First-principles data

orthorhombic In2VO5 (Pna21, orthorhombic), (100) face, top layer 2 O, then InV by r²SCAN+U → μ_loc (topmost V atoms) 0.74 Bohr magnetons
β-Zn2P2O7 (C2/m), (010) surface, ending in Zn over 2 O, from the bulk band edges by r²SCAN → electron affinity 2.61 eV
wurtzite gallium arsenide (P63mc, hexagonal), vanadium-for-Ga substitution by r²SCAN with HSE06 band edges → ZPL energy for hole capture by the -1 charge state 1.14 eV, Franck–Condon relaxation energy on hole trapping by the -1 charge state 0.13 eV, mean energy of the phonons coupled to hole capture by a centre of charge -1 19 meV, lower limit on the Huang–Rhys factor for hole capture by a center of charge -1 6.7, crossing-point barrier for nonradiative multiphonon hole capture by the center in charge state -1 1.99 eV, emission maximum assuming radiative hole capture by a center of charge -1 1.01 eV
monoclinic Rb4P2S6·6H2O (P21/c, monoclinic), (11-1) face, top layer 4 H (out of RbS2H4), then O, O (out of RbO), Rb, Rb (out of RbO), RbS2 (out of RbS2H4) and H by r²SCAN → occupied surface-state energy referenced to the valence band top 0.19 eV, directionally averaged tensile surface stress 0.2 N/m
trigonal SrMn2Sb2 (P-3m1, trigonal), (10-12) face, top layer Sb, then Mn, from the bulk band edges by HSE06 → ionization potential 4.42 eV
orthorhombic hafnium trisulfide (Cmcm, orthorhombic), (170) face, top layer S, then S, Hf, S, S, S, S, Hf, S and Hf, from the bulk band edges by HSE06 → ionization potential 6.29 eV
monoclinic Sr2BN2I (P21/m, monoclinic), (10-1) face, top layer 2 I, then Sr, from the bulk band edges by HSE06 → ionization potential 5.88 eV
FeSi0.5Rh0.5 (Pm-3m, cubic), substitutionally disordered alloy by r²SCAN (remark: The cell didn't keep the structure that is given, since its atoms moved up to 1.6 Å from their sites and it was strained by 10%, so its values are those of a distorted form) → energy of mixing 62.8 meV per atom, enthalpic interaction parameter 0.502 eV per shared site, spin magnetisation per atom 1.42 μB per atom, density 7.95 g/cm³, relative volume deviation from Vegard's law 9.9 %
monoclinic K3Dy2YTe6 (C2/m, monoclinic), neutral vacant Y site, in the yttrium-rich limit by r²SCAN+rVV10 → formation energy before geometry optimization 7.72 eV
BaCuScSeS2 (Cmcm), (100) surface, ending in BaCuScSeS2 over BaCuScSeS2, from the bulk band edges by HSE06 → ionization potential 4.33 eV
orthorhombic Dy2ZrS5 (Pnma, orthorhombic), (001) face, top layer S, then 3 S, from the bulk band edges by r²SCAN (remark: 4f levels left out) → ionization potential 6.27 eV
sapphire (alumina), Be-for-Al substitution by HSE06 → transition level (+1/+3) above E_v 0.24 eV, transition level (+1/+3) below E_c 7.85 eV, donor level (0/+1) above E_v 0.81 eV, donor level (0/+1) below E_c 7.28 eV, acceptor level (-1/0) above E_v 1.22 eV, acceptor level (-1/0) below E_c 6.88 eV
orthorhombic yttrium orthovanadate (Cmcm, orthorhombic), Y self-interstitial by r²SCAN with HSE06 band edges (remark: further charges may be stable) → no. of unpaired e⁻ (charge +3) 0.00, no. of unpaired e⁻ (charge +2) 1, no. of unpaired e⁻ (charge +1) 2
orthorhombic BaSm2CoO5 (Immm, orthorhombic), (011) face, top layer a half layer of Ba, then O by r²SCAN+U (remark: 4f levels left out) → computed surface gap 2.06 eV
rhombohedral Co3TeO8 (R-3m, rhombohedral) by r²SCAN+U+rVV10 → Co-site μ_spin magnitude (incl. SOC) 0.18 Bohr magnetons, total spin moment (SOC included) 1.00 μB per formula unit
tetragonal SrCu2Sb2 (P4/nmm, tetragonal), neutral vacant Sr site, in the strontium-rich limit by r²SCAN → formation energy before geometry optimization 3.55 eV, change in net magnetisation 0.0 Bohr magnetons